{"compound": "C", "space_group": "Fd-3m, #227", "system": "Ir on a lattice site, defects of charge +1 at 1×10²⁰ cm⁻³, 300 K, single-mode relaxation time approximation, no scattering by free electrons or holes", "method": "HSE06 (partly with r²SCAN force constants) + T-matrix and Boltzmann transport", "remark": "the same calculation in r2SCAN missed its lab check on dopants that give free carriers; from a small supercell, whose images affect the defect strongly", "phonon frequency (below which 50% of the heat is carried) [THz]": 14, "phonon mean free path (below which 50% of the heat is carried) [nm]": 160}
{"compound": "zinc-blende GaP", "space_group": "F-43m, #216", "system": "H interstitial, defects of charge +1 at 1×10²⁰ cm⁻³, 300 K, single-mode relaxation time approximation, no scattering by free electrons or holes", "method": "r²SCAN + T-matrix and Boltzmann transport", "remark": "this method missed its lab check on dopants that give free carriers; the defect's scattering is probably a little low; rough, as an atom is too loosely held to be harmonic", "phonon frequency (below which 50% of the heat is carried) [THz]": 1.6, "phonon mean free path (below which 50% of the heat is carried) [nm]": 210}
{"compound": "wurtzite ZnO", "space_group": "P63mc", "system": "Na on Zn's site, charge -1, no free-carrier scattering, 1e20 defects/cm³, 300 K, relaxation-time approximation", "method": "PBEsol (partly with r²SCAN force constants) + T-matrix and Boltzmann transport", "remark": "the same calculation in r2SCAN missed its lab check on dopants that give free carriers; the defect's scattering is probably a little low", "phonon frequency (below which 50% of the heat is carried) [THz]": 1.9, "phonon mean free path (below which 50% of the heat is carried) [nm]": 130}
{"compound": "α-Ga2O3", "space_group": "R-3c", "system": "Sb on Ga's site, neutral, 1e20 defects/cm³, 300 K, relaxation-time approximation", "method": "HSE06 (partly with r²SCAN force constants) + T-matrix and Boltzmann transport", "remark": "the same calculation in r2SCAN missed its lab check", "phonon frequency (below which 50% of the heat is carried) [THz]": 2.4, "phonon mean free path (below which 50% of the heat is carried) [nm]": 54}
{"compound": "zinc-blende AlP", "space_group": "F-43m", "system": "vacancy on Al's site, charge -3, no free-carrier scattering, 1e20 defects/cm³, 300 K, relaxation-time approximation", "method": "r²SCAN + T-matrix and Boltzmann transport", "remark": "this method missed its lab check on dopants that give free carriers; the defect's scattering is probably a little low; the change in the bonds probably reaches beyond the atoms calculated; a lower structure may have been missed; this charge state may not be the stable one", "phonon frequency (below which 50% of the heat is carried) [THz]": 2.1, "phonon mean free path (below which 50% of the heat is carried) [nm]": 290}
{"compound": "4H-SiC", "system": "Li at the C position, 4H polytype, Li displaced from the quasi-cubic C site into a vacancy-interstitial-like configuration, q = +3, defect density 1e20 cm^-3, without phonon-carrier scattering, within the RTA at 300 K", "method": "HSE06 (partly with r²SCAN force constants) + T-matrix and Boltzmann transport", "remark": "the same calculation in r2SCAN missed its lab check on dopants that give free carriers; the defect's scattering is probably a little low; from a small supercell, whose images affect the defect strongly", "phonon frequency (below which 50% of the heat is carried) [THz]": 2.4, "phonon mean free path (below which 50% of the heat is carried) [nm]": 2100}
{"compound": "rutile SnO₂", "space_group": "P4₂/mnm, #136", "system": "Fe at the Sn position, within the relaxation time approximation at 300 K, 1 × 10^20 defects per cm^3, each with charge +1 and 3 unpaired electrons, no scattering by free carriers", "method": "HSE06 (partly with r²SCAN force constants) + T-matrix and Boltzmann transport", "remark": "the same calculation in r2SCAN missed its lab check on dopants that give free carriers; the defect's scattering is probably a little low; leaves out scattering by the defect's spin or reorientation; the change in the bonds probably reaches beyond the atoms calculated", "phonon frequency (below which 50% of the heat is carried) [THz]": 2.6, "phonon mean free path (below which 50% of the heat is carried) [nm]": 90}
{"compound": "diamond-cubic Ge", "space_group": "Fd-3m, #227", "system": "S on a lattice site, net charge +1, 1 unpaired e⁻, 1E20 defects/cc, temperature 300 K, relaxation-time approx., free-carrier scattering omitted", "method": "HSE06 (partly with r²SCAN force constants) + T-matrix and Boltzmann transport", "remark": "the same calculation in r2SCAN missed its lab check on dopants that give free carriers; leaves out scattering by the defect's spin or reorientation; from a small supercell, whose images affect the defect strongly", "phonon frequency (below which 50% of the heat is carried) [THz]": 0.98, "phonon mean free path (below which 50% of the heat is carried) [nm]": 550}